Q: What does HSE06 give for the N_2O≡Si• dangling bond with added S, near the Si<sub>4</sub>O<sub>5</sub>N<sub>2</sub>/Si(001) interface (4.1 Å into the amorphous Si4O5N2 from interface 1) (remark: one site in one model; the site was built around H, so may be tight; a lower structure may be missing; the passivant also bonds to other atoms; its rebonding leaves an atom further out short of a bond; not checked against measurements)?
A: The binding energy of S relative to a free S atom (positive if bound), charge state +1 before and after binding is 2.56 eV and the binding energy referenced to a single S atom in vacuum (p-type limit with E<sub>F</sub> at the Si VBM, positive for exothermic binding) is 2.44 eV.

Q: What does HSE06 give for a Si dangling bond (backed by three Si) with added S near the interface of SiO2 on Si0.75Ge0.25(001) strained to Si (0.8 Å into the Si0.75Ge0.25 from interface 2) (remark: one site in one model; the site was built around H, so may be tight; a lower structure may be missing; the passivant also bonds to other atoms; its depth differs with its charge; not checked against measurements)?
A: The binding energy of S relative to a free S atom (positive if bound), charge state -1 before and after binding is 3.20 eV.

Q: What does HSE06 give for an O vacancy with added S near the interface of amorphous HfO2 on amorphous InGaZnO4 (0.8 Å into the amorphous InGaZnO4 from interface 1) (remark: one site in one model; a nearby site is lower; a lower state of another sort isn't counted; includes a wider rearrangement of the stack; a lower structure may be missing; the passivant doesn't stay bonded at the defect; an unsure charge correction; not checked against measurements)?
A: The binding energy with respect to atomic S (positive = exothermic binding) at E<sub>F</sub> = E<sub>V</sub> of amorphous InGaZnO<sub>4</sub> is 10.83 eV and the binding energy E<sub>b</sub> referenced to an isolated S atom, positive for a bound state, for the Fermi level at the middle of the amorphous InGaZnO<sub>4</sub> band gap is 5.58 eV.

Task: estimate the r2SCAN result for an O vacancy with added S near the HfO<sub>2</sub>/Si(001) interface (0.3 Å into the amorphous HfO2 from interface 1, the upper (001) face of Si against HfO2) (remark: one site in one model; the defect moves or rebonds away from this site; a nearby site is lower; not checked against measurements).
Answer: binding energy of S relative to a free S atom (positive if bound), charge state 0 before and after binding 4.96 eV, E<sub>b</sub> vs. free S atom (E<sub>F</sub> at Si midgap, positive if bound) 4.96 eV and binding energy referenced to a single S atom in vacuum (n-type limit with E<sub>F</sub> at the Si CBM, positive for exothermic binding) 4.96 eV

Q: What does HSE06 give for O vacancy with added S near the amorphous SiO<sub>2</sub>/amorphous InGaZnO<sub>4</sub> interface (5.6 Å into the amorphous SiO2 from interface 1) (remark: one site in one model; not checked against measurements)?
A: The binding energy of S relative to a free S atom (positive if bound), charge state +1 before and after binding is 3.52 eV and the binding energy of S relative to a free S atom (positive if bound), charge state 0 before and after binding is 4.63 eV.